DFT results

InAlPSb (space group #25), neutral missing P atom, 32-atom cell, chemical potentials of the pure elements by MACE-MPA-0+D3(BJ) (machine-learned potential) → ΔEf 2.02 eV
TaWSSe3 (space group #156), neutral missing Ta atom, 24-atom cell, chemical potentials of the pure elements by optB88-vdW → ΔEf 4.17 eV
Sn3Ge4Si3 (space group #160), neutral missing Ge atom (next to 3 Ge and 1 Sn), 30-atom cell, chemical potentials of the pure elements by r2SCAN meta-GGA (remark: doubtful: it includes the strain energy of another functional's geometry) → ΔEf 2.62 eV
Ta2NbC3 (space group P-3m1), neutral Nb vacancy, 24-atom cell, from the pure elements by DFT-LDA → ΔEf 4.98 eV
Cu2GaAlO4 (space group P-3m1), neutral Cu vacancy, 32-atom cell, from the pure elements by AM05 (remark: doubtful: it includes the strain energy of another functional's geometry) → ΔEf 1.23 eV
Mg4ZnS5 (space group #12), neutral missing S atom (next to 6 Mg), 30-atom cell, chemical potentials of the pure elements by PBE+D3(BJ) (remark: doubtful: it includes the strain energy of another functional's geometry) → ΔEf 4.78 eV
GeSiO4 (space group #4), neutral missing Ge atom, 24-atom cell, chemical potentials of the pure elements by r2SCAN meta-GGA (remark: doubtful: it includes the strain energy of another functional's geometry) → ΔEf 12.26 eV
Ti8C5 (space group R-3m), neutral C vacancy (site 1 of 3), 26-atom cell, Ti-rich by r2SCAN meta-GGA → ΔEf 0.83 eV
cubic niobium(IV) carbide, neutral missing Nb atom, Nb-rich environment, 32 atoms per supercell by DFT (PBE) → ΔEf 4.72 eV
Ta3B4 (space group Immm), neutral B vacancy (9-fold site), 35-atom cell, B-rich by r2SCAN meta-GGA → ΔEf 1.56 eV
trigonal Se (space group P3121), neutral H interstitial, 27-atom cell, from the pure elements by DFT-LDA (remark: doubtful: it includes the strain energy of another functional's geometry) → ΔEf 0.67 eV
YPtGa3 (space group #119), neutral missing Pt atom, 25-atom cell, chemical potentials of the pure elements by PET-MAD-S 1.6 (machine-learned potential) → ΔEf 1.90 eV
tetragonal zirconium oxide, neutral Zr self-interstitial, O-rich environment, 24 atoms per supercell by MACE-MPA-0+D3(BJ) (machine-learned potential) → ΔEf 14.44 eV
elemental silver, neutral monovacancy, 27-atom cell, chemical potentials of the pure elements by r²SCAN+D4 (remark: doubtful: it includes the strain energy of another functional's geometry) → ΔEf 1.22 eV [observed: Ag (Fm-3m): vacancy formation energy 1.09 eV (near the melting point, equilibrium measurements)]
dimagnesium silicide (space group #225), neutral missing Si atom, Mg-rich environment, 24 atoms per supercell by r2SCAN meta-GGA → ΔEf 1.82 eV
gallium(III) arsenide (space group #119), neutral antisite Ga on the As sublattice, (001) biaxial strain ε = -2%, 32-atom cell, As-rich limit by PET-OMat-S (machine-learned potential) → ΔEf 2.52 eV